Calculated properties

- β-Si3N4, Mn_{Si} center, net spin moment: 4 μB for charge -1, 5 μB for charge -2: r²SCAN (remark: such barriers missed their lab check, and real ones can be far lower) classical barrier to electron trapping by the defect in charge state -1, from configuration-coordinate curves 0.97 eV, electron capture barrier from Marcus theory (initial charge state -1) 0.93 eV, Marcus hole-capture barrier, q = -2 1.17 eV
- monoclinic ZrO2, Rh_{Zr} center, net spin moment: 1 μB for charge 0, 0 μB for charge -1: DD-r²SCAN (remark: the host also self-traps holes; from an extrapolated curve; such barriers missed their lab check, and real ones can be far lower) classical activation energy for hole capture at charge -1, from the CC diagram 0.74 eV